First-principles data

We ran optB88-vdW//rev-vdW-DF2 on the reaction AlH(acac)* → Al(acac)* + H* on Ru(0001) (acac: acetylacetonate) (remark: this method puts whole depositions too far uphill) and found that its ΔEr (each adsorbed species calculated separately) is -0.03 eV.

We ran r²SCAN+rVV10//rev-vdW-DF2 on H abstraction from H2O2* by Me-amd* yielding OOH* and HMe-amd* on the (111) surface of iridium (HMe-amd: N,N'-dimethylacetamidine, Me-amd: N,N'-dimethylacetamidinate) (remark: not checked against measurements) and found that its ΔEr (each adsorbed species calculated separately) is 0.11 eV.

We ran HSE06-D3(BJ)//r²SCAN+rVV10 on the reaction C (second layer) + Si (top layer) → C (top layer) + Si (second layer) (direct exchange between the top two layers; the two bonded atoms swap places directly, with no adatom or vacancy to help) on clean silicon (001) 2×1 surface under an equibiaxial in-plane strain of −1.5% (2.29 nm² cell) (remark: not checked against measurements; a bare dimer is flat rather than buckled in some state) and found that its reaction energy (ΔE_rxn) is -0.27 eV and its reaction energy for forming the product at the most favourable site found is -0.48 eV.

When loss of one H atom from adsorbed CH3CHCH to the surface, forming CH2CHCH* and H*, on Si-terminated TaSi2(10-12) is calculated with r²SCAN+rVV10//rev-vdW-DF2 (remark: not checked against measurements), the ΔEr (each adsorbed species calculated separately) is -0.20 eV.

When *CCO → *C2 + *O over Co(0001) is calculated with rev-vdW-DF2 (remark: not checked against measurements), the ΔEr (each adsorbed species calculated separately) is 0.07 eV.

When SiH3SiH2* → SiH3* + SiH2* on Mo(321) is calculated with RPBE//rev-vdW-DF2 (remark: not checked against measurements; an adsorbate has partly split), the ΔEr (each adsorbed species calculated separately) is -1.10 eV.

We ran optB88-vdW//rev-vdW-DF2 on the reaction Cu(CF3C(O)CC(CF3)O)(cod)* → Cu(cod)* + CF3C(O)CC(CF3)O* on Al-terminated θ-CuAl2(001) (cod: 1,5-cyclooctadiene) (remark: this method puts whole depositions too far uphill) and found that its ΔEr (each adsorbed species calculated separately) is -0.61 eV.

When the etch step *Al + *OH + HF(g) + NH3(g) → *Al-F + H2O(g) + NH3(g) (HF turning OH into H2O, with NH3 as the proton's relay) on AlN(0001) with OH and H2O coadsorbed on first-layer Al at fractional coverages of 0.75 and 0.25, respectively (1.00 nm² cell) is calculated with RPBE//r²SCAN+rVV10 (remark: not checked against measurements; other bonds change too; the polar slab has an unscreened field; the surface is metastable, as it has a lower form), the reaction energy from separated reactants to separated products is -0.37 eV and the reaction energy from separated reactants to adsorbed products is -0.42 eV.